Computed values

At the r2SCAN+rVV10 level, 4H-SnS2 shows a cell volume per atom of 23 A^3/atom. According to PET-OMAD-S (machine-learned potential), Na2Ba (space group P6_3/mmc) has an isotropic shear modulus μ (Hill approximation) of 1.59 GPa, an E_Hill of 4.42 GPa, an elastic tensor component C11 of 9.30 GPa, an elastic tensor component C12 of 6.25 GPa, an elastic tensor component C13 of 4.53 GPa and an elastic tensor component C33 of 10.51 GPa. At the DFT (PBEsol) level, Fr3LuF6 (space group I4/m) (remark: doubtful: two programs disagree under PBEsol) shows a hole effective mass mh* harmonically averaged over directions of 3.171 m0. At the hybrid DFT (HSE06) level, Ga2Al4P3As3 (space group P3m1) shows a calculated band gap of 1.9 eV. At the hybrid DFT (HSE06) level, AlNbO4 (space group I4_1md) (+2.25% shear strain between [001] and [100]) shows a minimum optical phonon frequency ω_min at the Γ point (imaginary modes negative) of 81.84 cm-1. At the DFT (PBEsol) level, MgNbI4 (space group R-3m) (remark: doubtful: it includes the strain energy of another functional's geometry) shows a formation energy from the elements of -0.8 eV per atom. At the DFT (PBEsol) level, Mg2ZnAl6 (space group C2/m) shows a minimum optical phonon frequency ω_min at the Γ point (imaginary modes negative) of 62.76 cm-1. At the DFT (PBEsol) level, Sr2Sc3InO8 (space group Cm) shows a minimum optical phonon frequency ω_min at the Γ point (imaginary modes negative) of 80.13 cm-1. At the DFT (PBEsol) level, SrN2 (space group C2/c) shows a minimum optical phonon frequency ω_min at the Γ point (imaginary modes negative) of 116.2 cm-1. At the r2SCAN+rVV10 level, Mn3ZnO4 (space group P-43m) (remark: not the ground state) shows a net spin moment of 1.9 Bohr magnetons per atom. At the DFT (PBEsol) level, Zr2AgAl (space group P4/mmm) (+1% uniaxial strain along [110]) (remark: without LO-TO splitting) shows an ω_max(Γ) of 300 cm-1. At the TM level, NbWAsP (space group Imm2) shows a cell volume per atom of 16 A^3/atom.